## interstitial O near the interface of orthorhombic Hf0.5Zr0.5O2(100) on amorphous Al2O3, 0.6 Å into the orthorhombic Hf0.5Zr0.5O2 from interface 1, bonded to 1 Hf + 1 O + 1 Zr at charge 0, bonded to 2 Al + 1 Hf + 1 Zr at charge -2
DFT (r2SCAN) results
remark: one site in one model; a metastable level in HSE06; the defect moves or rebonds away from this site; the same calculation in HSE06 missed its lab check
transition level above valence band of orthorhombic Hf0.5Zr0.5O2 (0/-1): 1.92 eV

## O vacancy plus H close to the interface between orthorhombic-phase Hf0.5Zr0.5O2(100) and amorphous SiO2, 3.0 Å from interface 1, on the orthorhombic Hf0.5Zr0.5O2 side
hybrid DFT (HSE06) results
remark: one site in one model; a metastable level; the passivant doesn't stay bonded at the defect; a nearby site is lower; a lower state of another sort isn't counted; this method missed its lab check
transition level above valence band of orthorhombic Hf0.5Zr0.5O2 (+2/+1): 1.38 eV